Simulation summary

Compound, System, Method, Remark, "min. E_seg, E(most stable segregation site) − E(most stable site in bulk Rh) [eV]"
Cu-decorated Σ5(001) twist GB in fcc-Rh, 1.38 at/nm² of solute, DFT-r2SCAN, this method missed its lab check, -0.21